Q: What does DFT-PBE give for CrN [I4/mmm, No. 139] (at a pressure of 5 GPa) (remark: doubtful)?
A: The near-Fermi-level density of states (DOS, window half-width ≈ 0.4 eV) is 0.551 states/eV per atom.

Q: What does DFT-PBE give for ScGaO<sub>3</sub> [Cm, No. 8] ((010)-plane biaxial strain: -2.4%)?
A: The electron band mass is 0.39 m_0.